Computed values

At the rev-vdW-DF2 level, the transition state for diffusion of N into the Mo/Si-terminated tetragonal MoSi2(110) surface (the most weakly bound atom of an adsorbed layer of 9.3 N atoms/nm² (5 per cell), with the others left on the surface, between its most stable site up to 2.15 Å deep and that 2.15 to 4.3 Å deep) (remark: the layer reconstructs the surface, and other reconstructions may be lower) shows a vibrational wavenumber of N in the frozen host (lower of two modes normal to the path) of 370 cm⁻¹ and a wavenumber ν̃ of the higher of two localised N modes across the path in a static lattice of 861 cm⁻¹.
According to HSE06 ΔSCF on r²SCAN geometries, a Ga atom (neighbours O at 1.82, 1.89 and 1.93 Å; H at 1.56 Å; nearest metal Ga at 2.88 Å; 1.56 Å from the defect) at an O vacancy with one H 3.0 Å away (charge +1; as H on metal; the missing O was bonded to 2 In and 2 Ga; the metals nearest to the vacant site are In at 2.2 Å, Ga at 2.4 Å, Ga at 2.4 Å, In at 2.8 Å and Ga at 3.4 Å) in amorphous In-Ga-O with In:Ga = 1:1 (remark: not checked against measurements; a learned potential made the glass; without the cell's charged background, about 0.2 eV higher per unit of positive charge) has a ΔBE(Ga 2p) relative to the Ga mean in the defect-free film of -0.15 eV.
At the transition-state theory with Eckart tunneling on PBE0-D3(BJ)//ωB97X-D3(BJ) level, the gas-phase formation of SiH2(NH2)2 and HI from SiH2INH2 and NH3 by protonolysis (remark: the same calculation in ωB97M-V missed its lab check on rates; a lower saddle may exist) shows a log₁₀ of the rate coefficient in cm³ molecule⁻¹ s⁻¹ at 100 °C in the high-pressure limit of -18.6, a log₁₀ of the rate coefficient in cm³ molecule⁻¹ s⁻¹ at 200 °C in the high-pressure limit of -17.6, a log₁₀ of the rate coefficient in cm³ molecule⁻¹ s⁻¹ at 300 °C in the high-pressure limit of -16.9 and a log₁₀ of the rate coefficient in cm³ molecule⁻¹ s⁻¹ at 400 °C in the high-pressure limit of -16.4.
According to PBEsol, the band of the Ga-O stretch of O bonded to Ga and Mo (mixed with the Mo-O stretch of O bonded to Ga and Mo; one mode per cell) at the reacting site before the step O-H* + O-MoO2Cl* → (O)2MoO2* + HCl (earlier: MoO2Cl2 binds at O-H and loses Cl as HCl) on amorphous InGaZnO4 slab bearing 6.9 OH per square nanometer of surface (1.2 nm² cell) (remark: not checked against measurements; one small patch, and a learned potential made the glass; less sure, as it couples to atoms that were held; rough, from few k-points) has an I_IR per cell (in-plane, x + y) of 8.4 km/mol.